Relaxed structures from a DFT study of V on B's site at the perfect screw dislocation in BN (F-43m)

They can include metastable forms and reference structures, such as a clean host or a free molecule. Learned potentials proposed many of the starting structures, and made any amorphous part.

The defect in the dipole's cell (B287N288V, net moment 2 μB), relaxed in r2SCAN:
576
Lattice="13.5706 -12.5353 1.2763 13.1723 12.5353 -1.2763 0 0 10.2107" pbc="T T T"
N 7.865 5.992 -0.605
B 9.345 6.499 -0.481
N 9.367 8.049 -0.455
N 10.837 3.843 -0.354
N 12.083 5.889 -0.353
N 16.793 6.023 -0.358
B 18.273 6.554 -0.433
N 15.325 3.927 -0.274
B 12.29 4.381 -0.317
B 16.793 4.466 -0.329
V 13.791 6.521 -0.314
N 13.815 8.346 -0.269
B 10.846 8.582 -0.34
B 15.299 8.688 -0.272
N 10.846 10.142 -0.252
N 13.874 1.821 -0.156
B 15.332 2.361 -0.192
N 15.289 10.238 -0.197
B 12.295 10.705 -0.168
N 12.475 -0.293 0.031
B 9.5 0.187 0.01
B 25.084 0.237 0.008
B 2.741 0.295 0.024
B 13.915 0.252 -0.017
B 16.922 -1.81 0.193
N 8.148 -0.391 0.246
B 7.046 0.384 0.244
N 2.705 1.859 0.168
N 11.048 -2.401 0.253
B 4.155 2.402 0.252
N 4.155 3.955 0.341
B 19.944 -3.901 0.511
N 19.943 -2.338 0.462
B 8.084 -1.862 0.481
N 7.123 1.861 0.508
B 22.022 2.333 0.483
N 22.014 3.895 0.512
B 5.63 4.476 0.459
B 7.118 6.534 0.606
B 6.579 -3.9 0.765
N 6.574 -2.337 0.813
B 21.455 -1.859 0.796
N 20.502 1.864 0.769
B 8.639 2.323 0.793
N 8.623 3.886 0.766
B 19.015 4.475 0.818
N 19.022 6.027 0.796
N 5.091 -4.42 0.864
N 17.537 3.948 0.937
B 10.102 4.398 0.869
N 10.065 5.965 0.863
B 11.529 6.484 0.926
N 11.591 8.062 0.944
N 21.524 -0.386 1.031
B 20.42 0.386 1.032
B 17.533 2.393 1.025
N 13.098 3.904 1
B 14.601 4.411 1.035
B 16.081 6.533 0.982
N 16.035 8.114 0.97
B 13.061 8.665 1.019
B 3.563 -1.782 1.085
N 11.657 1.791 1.08
N 16.082 1.843 1.108
B 13.117 2.334 1.08
N 13.039 10.209 1.107
B 14.511 10.731 1.128
N 25.842 -0.273 1.245
N 14.689 5.926 1.162
N 10.289 -0.322 1.343
N 14.671 -0.265 1.3
N 3.503 -0.218 1.255
N 19.069 -0.209 1.295
B 11.716 0.221 1.266
B 22.877 0.196 1.266
B 0.542 0.268 1.294
B 4.924 0.332 1.335
B 16.113 0.278 1.251
B 14.708 -1.832 1.432
N 11.857 -10.729 1.472
B 13.316 -10.188 1.473
B 13.266 -3.937 1.55
N 13.253 -2.374 1.47
N 17.689 -2.33 1.548
B 10.299 -1.88 1.526
N 4.904 1.884 1.527
N 13.299 -8.624 1.554
B 14.768 -8.087 1.56
N 14.762 -6.525 1.587
B 11.801 -6.032 1.632
B 16.235 -5.99 1.611
N 11.797 -4.474 1.604
N 16.23 -4.428 1.588
B 17.706 -3.898 1.629
B 19.158 -1.797 1.58
N 22.799 1.781 1.601
B 10.329 -8.12 1.687
N 10.323 -6.562 1.708
N 8.838 -2.42 1.702
B 6.361 2.411 1.71
N 19.203 -6.509 1.758
B 8.832 -3.951 1.773
N 6.379 3.945 1.785
B 7.336 -6 1.948
N 20.696 -4.445 1.873
B 21.261 4.44 1.876
N 7.335 -4.444 1.956
N 19.765 3.944 2.046
B 7.872 4.437 1.955
N 7.863 5.993 1.955
B 22.195 -3.951 2.056
N 22.206 -2.419 2.127
B 19.74 2.408 2.12
B 9.345 6.499 2.085
B 18.288 6.554 2.13
N 9.367 8.05 2.1
B 4.342 -3.893 2.201
N 9.424 1.776 2.229
N 10.871 3.883 2.2
B 12.35 4.417 2.241
B 16.805 4.459 2.235
N 12.344 5.979 2.213
N 16.832 6.026 2.218
B 10.847 8.581 2.214
N 4.323 -2.32 2.281
B 23.667 -1.876 2.305
B 5.79 -1.792 2.25
N 18.281 1.874 2.303
B 10.892 2.313 2.28
N 15.337 3.892 2.304
B 13.843 6.509 2.29
N 13.818 8.091 2.271
B 15.286 8.627 2.277
N 10.844 10.139 2.303
N 13.876 1.817 2.399
B 15.338 2.347 2.373
N 15.265 10.196 2.356
B 12.296 10.701 2.392
N 23.66 -0.315 2.487
N 1.299 -0.246 2.532
N 5.698 -0.203 2.534
B 13.915 0.25 2.536
B 18.294 0.318 2.495
N 12.475 -0.293 2.584
N 16.87 -0.241 2.575
B 9.506 0.193 2.563
B 25.085 0.235 2.565
B 2.742 0.295 2.579
N 14.071 -10.703 2.708
B 15.526 -10.162 2.744
B 12.502 -1.858 2.723
B 16.923 -1.811 2.745
N 2.706 1.858 2.722
B 11.093 -10.213 2.824
N 15.513 -8.6 2.827
N 14.012 -4.451 2.837
B 15.481 -3.914 2.831
N 11.048 -2.401 2.806
N 15.464 -2.349 2.752
N 8.152 -0.385 2.798
B 7.049 0.388 2.798
B 4.156 2.402 2.806
N 11.077 -8.645 2.905
B 12.551 -8.11 2.863
B 16.981 -8.063 2.882
N 12.545 -6.549 2.887
N 16.979 -6.506 2.911
B 14.018 -6.012 2.863
B 11.053 -3.955 2.892
N 4.155 3.955 2.895
B 9.578 -6.033 3.03
B 18.457 -5.981 2.987
N 9.578 -4.484 3.007
N 18.456 -4.421 2.965
N 19.943 -2.338 3.015
B 8.086 -1.859 3.034
B 22.022 2.332 3.035
B 5.631 4.477 3.013
B 19.943 -3.901 3.065
N 7.128 1.865 3.06
N 22.015 3.894 3.065
N 8.09 -6.541 3.157
B 7.118 6.535 3.16
B 6.581 -3.898 3.318
B 21.454 -1.86 3.349
N 20.503 1.863 3.322
B 8.646 2.331 3.345
N 8.635 3.893 3.317
N 5.096 -4.418 3.418
N 6.576 -2.335 3.367
B 10.123 4.411 3.418
B 19.022 4.473 3.372
N 10.114 5.971 3.398
N 19.034 6.026 3.353
N 17.545 3.944 3.493
B 11.597 6.501 3.471
B 16.055 6.543 3.505
N 11.596 8.061 3.5
N 16.037 8.108 3.52
B 3.553 -1.802 3.637
N 21.524 -0.386 3.584
B 20.42 0.385 3.584
N 11.66 1.796 3.633
B 13.12 2.335 3.632
B 17.537 2.388 3.579
N 13.103 3.902 3.552
B 14.578 4.432 3.556
N 14.572 6.004 3.552
B 13.066 8.603 3.558
N 13.051 10.169 3.639
N 16.086 1.835 3.665
B 14.508 10.71 3.676
N 25.841 -0.275 3.805
N 3.497 -0.23 3.807
N 19.069 -0.21 3.847
B 11.717 0.223 3.819
B 22.877 0.196 3.819
B 0.541 0.265 3.849
B 16.115 0.274 3.807
N 10.29 -0.32 3.896
N 14.672 -0.267 3.853
B 4.921 0.325 3.887
N 11.858 -10.73 4.026
B 13.316 -10.189 4.027
N 13.253 -2.375 4.022
B 14.708 -1.833 3.985
N 13.299 -8.625 4.107
B 14.767 -8.087 4.113
N 14.762 -6.525 4.14
N 16.23 -4.428 4.141
B 13.266 -3.937 4.102
N 17.689 -2.331 4.101
B 10.3 -1.879 4.079
B 19.158 -1.798 4.133
N 4.904 1.881 4.079
B 10.33 -8.121 4.24
B 11.801 -6.032 4.185
B 16.234 -5.99 4.164
N 11.798 -4.474 4.157
B 17.706 -3.899 4.182
N 22.799 1.781 4.154
N 10.324 -6.562 4.26
N 19.202 -6.508 4.312
B 8.833 -3.95 4.326
N 8.839 -2.418 4.255
B 6.363 2.411 4.262
N 6.383 3.946 4.336
N 20.696 -4.445 4.426
B 21.263 4.439 4.429
B 7.342 -6 4.503
N 7.337 -4.443 4.509
B 7.879 4.44 4.505
N 7.877 5.995 4.501
B 22.196 -3.95 4.609
N 19.769 3.942 4.598
B 9.37 6.501 4.627
N 22.205 -2.419 4.681
B 19.743 2.407 4.672
N 16.8 6.025 4.747
B 18.28 6.553 4.671
N 9.372 8.051 4.651
B 4.342 -3.896 4.753
N 4.319 -2.325 4.833
B 5.788 -1.794 4.802
N 9.426 1.778 4.78
B 10.894 2.316 4.833
N 10.875 3.886 4.752
N 15.326 3.918 4.831
B 12.352 4.419 4.793
B 16.797 4.462 4.776
N 12.343 5.983 4.768
B 13.824 6.518 4.794
N 13.813 8.087 4.822
B 10.85 8.58 4.766
B 15.285 8.623 4.828
B 23.666 -1.877 4.857
N 18.284 1.871 4.856
B 15.335 2.353 4.914
N 10.846 10.137 4.853
N 15.265 10.191 4.907
B 12.301 10.684 4.936
N 23.66 -0.316 5.04
B 18.296 0.316 5.048
N 13.876 1.818 4.95
N 1.297 -0.257 5.083
N 12.476 -0.292 5.137
N 5.696 -0.205 5.086
N 16.872 -0.245 5.127
B 9.506 0.194 5.115
B 25.085 0.233 5.118
B 2.739 0.287 5.13
B 13.916 0.25 5.089
N 14.071 -10.705 5.262
B 15.526 -10.163 5.298
N 15.464 -2.35 5.305
B 12.503 -1.858 5.275
B 16.923 -1.813 5.298
B 7.048 0.387 5.35
N 2.704 1.854 5.274
B 11.093 -10.214 5.378
N 15.513 -8.601 5.38
B 12.551 -8.111 5.416
B 16.98 -8.063 5.434
N 12.546 -6.549 5.44
B 14.018 -6.013 5.416
N 14.012 -4.451 5.39
B 11.053 -3.955 5.445
B 15.481 -3.914 5.384
N 11.049 -2.4 5.358
N 8.152 -0.385 5.351
B 4.155 2.399 5.357
N 4.155 3.953 5.446
N 11.078 -8.645 5.458
N 16.978 -6.506 5.464
B 18.456 -5.98 5.539
N 18.456 -4.421 5.518
B 9.58 -6.033 5.583
N 9.579 -4.484 5.559
B 19.943 -3.9 5.617
N 19.942 -2.337 5.567
B 8.086 -1.859 5.586
N 7.127 1.865 5.612
B 22.022 2.333 5.589
N 22.016 3.895 5.618
B 5.632 4.476 5.563
N 8.094 -6.541 5.71
B 7.122 6.535 5.707
B 6.581 -3.899 5.87
N 6.575 -2.336 5.919
B 21.454 -1.859 5.901
N 20.503 1.864 5.875
B 8.646 2.331 5.897
N 8.634 3.893 5.868
B 19.021 4.472 5.92
N 10.113 5.972 5.947
N 19.031 6.025 5.895
N 5.095 -4.42 5.969
N 17.544 3.943 6.035
B 10.123 4.411 5.968
N 14.572 6.003 6.036
B 11.596 6.5 6.022
B 16.055 6.542 6.035
N 21.523 -0.385 6.136
B 20.42 0.387 6.138
B 17.537 2.387 6.127
N 13.103 3.902 6.101
B 14.578 4.431 6.086
N 11.596 8.062 6.054
N 16.037 8.107 6.068
B 13.066 8.602 6.109
B 3.551 -1.806 6.189
N 11.66 1.796 6.184
N 16.086 1.832 6.207
B 13.119 2.335 6.184
N 13.051 10.169 6.188
B 14.508 10.71 6.226
N 10.29 -0.32 6.448
N 14.672 -0.268 6.405
N 25.844 -0.284 6.351
N 3.495 -0.233 6.359
N 19.069 -0.209 6.401
B 11.717 0.222 6.371
B 22.876 0.196 6.371
B 0.541 0.26 6.399
B 4.92 0.323 6.439
B 16.115 0.273 6.355
B 14.708 -1.834 6.537
N 11.857 -10.731 6.58
B 13.315 -10.19 6.58
N 13.253 -2.375 6.575
B 10.3 -1.88 6.631
N 4.902 1.879 6.631
N 13.299 -8.625 6.66
B 14.767 -8.087 6.666
N 14.762 -6.526 6.693
B 11.802 -6.032 6.738
B 16.234 -5.99 6.717
N 11.798 -4.474 6.71
N 16.23 -4.428 6.694
B 13.266 -3.937 6.655
B 17.706 -3.898 6.735
N 17.689 -2.33 6.654
B 19.158 -1.797 6.686
N 22.798 1.782 6.707
B 10.33 -8.12 6.793
N 10.324 -6.561 6.813
N 8.839 -2.419 6.807
B 6.361 2.409 6.813
N 19.205 -6.508 6.862
B 8.833 -3.95 6.878
N 6.381 3.944 6.887
N 20.698 -4.444 6.976
B 21.261 4.44 6.982
N 7.867 5.995 7.046
B 7.342 -6 7.051
N 7.337 -4.444 7.061
B 7.873 4.438 7.053
B 22.197 -3.949 7.16
N 22.205 -2.417 7.232
B 19.741 2.409 7.225
N 19.765 3.944 7.151
B 9.351 6.5 7.17
B 18.288 6.552 7.212
N 9.369 8.052 7.2
B 4.342 -3.897 7.304
N 9.423 1.776 7.333
N 10.87 3.884 7.303
B 12.349 4.417 7.344
B 16.804 4.457 7.317
N 12.341 5.979 7.321
N 16.83 6.023 7.274
B 13.842 6.506 7.298
B 10.848 8.583 7.317
N 4.319 -2.326 7.385
B 23.667 -1.876 7.407
B 5.788 -1.795 7.354
N 18.281 1.874 7.408
B 10.891 2.313 7.384
N 15.337 3.888 7.359
N 13.818 8.088 7.377
B 15.287 8.625 7.38
N 10.845 10.142 7.403
N 13.875 1.816 7.501
B 15.338 2.345 7.455
N 15.265 10.195 7.459
B 12.295 10.706 7.479
N 1.297 -0.257 7.634
N 23.659 -0.314 7.59
N 5.695 -0.207 7.638
B 13.915 0.249 7.641
B 18.294 0.319 7.601
N 12.475 -0.294 7.689
N 16.87 -0.24 7.681
B 9.505 0.192 7.668
B 25.084 0.236 7.665
B 2.738 0.287 7.682
N 14.071 -10.707 7.814
B 15.525 -10.165 7.849
B 12.503 -1.859 7.828
N 2.704 1.854 7.826
B 11.093 -10.212 7.929
N 15.513 -8.602 7.932
N 14.012 -4.451 7.943
B 15.481 -3.914 7.936
N 11.049 -2.401 7.91
N 15.464 -2.349 7.857
B 16.923 -1.811 7.851
N 8.151 -0.387 7.903
B 7.045 0.385 7.902
B 4.155 2.399 7.91
N 11.077 -8.644 8.01
B 12.551 -8.11 7.968
B 16.981 -8.064 7.986
N 12.546 -6.548 7.993
N 16.979 -6.506 8.015
B 14.018 -6.012 7.968
B 11.053 -3.956 7.997
N 4.155 3.953 7.999
B 9.578 -6.033 8.136
B 18.458 -5.981 8.09
N 9.578 -4.485 8.112
N 18.457 -4.421 8.07
N 19.943 -2.337 8.12
B 8.085 -1.86 8.139
B 22.021 2.333 8.141
B 5.631 4.475 8.116
B 19.944 -3.9 8.169
N 7.124 1.861 8.164
N 22.014 3.895 8.17
N 8.09 -6.54 8.262
B 7.119 6.535 8.259
B 6.581 -3.899 8.422
N 20.502 1.864 8.428
B 8.638 2.324 8.447
N 8.623 3.887 8.418
N 14.692 5.925 8.423
N 5.097 -4.42 8.519
N 6.576 -2.336 8.471
B 21.454 -1.859 8.453
B 10.102 4.4 8.514
B 19.016 4.475 8.475
N 10.067 5.968 8.476
N 19.023 6.026 8.452
N 17.538 3.948 8.591
B 14.601 4.411 8.607
B 11.53 6.483 8.56
B 16.085 6.529 8.555
N 11.592 8.064 8.609
N 16.036 8.111 8.619
B 3.552 -1.804 8.742
N 21.523 -0.385 8.689
B 20.42 0.387 8.69
N 11.656 1.791 8.736
B 13.117 2.334 8.736
B 17.533 2.393 8.682
N 13.097 3.904 8.651
B 13.06 8.665 8.655
N 13.039 10.213 8.722
N 16.082 1.843 8.764
B 14.511 10.732 8.775
N 25.84 -0.27 8.897
N 3.496 -0.231 8.912
B 11.716 0.22 8.923
B 22.876 0.197 8.923
B 0.541 0.268 8.949
B 16.113 0.279 8.91
N 10.289 -0.323 9
N 14.671 -0.265 8.958
N 19.068 -0.208 8.953
B 4.92 0.324 8.991
N 11.857 -10.728 9.129
B 13.315 -10.189 9.13
N 13.253 -2.374 9.127
B 14.708 -1.832 9.09
N 13.299 -8.624 9.212
B 14.767 -8.087 9.218
N 14.762 -6.525 9.245
N 16.23 -4.428 9.246
B 13.266 -3.937 9.208
N 17.689 -2.329 9.207
B 10.299 -1.881 9.184
B 19.158 -1.796 9.238
N 4.902 1.879 9.184
B 10.329 -8.12 9.345
B 11.801 -6.032 9.29
B 16.235 -5.99 9.269
N 11.798 -4.474 9.262
B 17.706 -3.898 9.287
N 22.798 1.782 9.259
N 10.323 -6.561 9.366
N 19.204 -6.509 9.415
B 8.832 -3.951 9.431
N 8.838 -2.421 9.359
B 6.36 2.408 9.366
N 6.379 3.944 9.441
N 20.697 -4.445 9.529
B 21.259 4.44 9.534
B 7.336 -6 9.607
N 7.335 -4.444 9.614
B 7.871 4.435 9.609
B 22.196 -3.95 9.712
N 19.763 3.945 9.704
N 22.206 -2.418 9.785
B 19.739 2.409 9.778
B 4.342 -3.895 9.857
N 4.323 -2.322 9.937
B 5.789 -1.794 9.906
N 9.413 1.762 9.886
B 10.875 2.295 9.937
B 23.667 -1.875 9.96
N 18.28 1.876 9.961
N 23.66 -0.314 10.144
N 1.298 -0.244 10.186
N 5.696 -0.205 10.19
N 16.869 -0.24 10.233
B 18.294 0.32 10.153
N 14.071 -10.703 10.365
B 15.525 -10.162 10.401
N 15.464 -2.349 10.41
B 12.502 -1.858 10.381
B 11.093 -10.212 10.482
N 15.513 -8.6 10.484
B 12.551 -8.11 10.521
B 16.981 -8.063 10.539
N 12.545 -6.548 10.545
B 14.018 -6.012 10.521
N 14.012 -4.45 10.495
B 11.052 -3.956 10.55
B 15.481 -3.914 10.489
N 11.077 -8.644 10.563
N 16.979 -6.506 10.568
B 18.458 -5.981 10.644
N 18.457 -4.421 10.623
B 9.577 -6.033 10.688
N 9.577 -4.485 10.665
N 8.089 -6.54 10.815
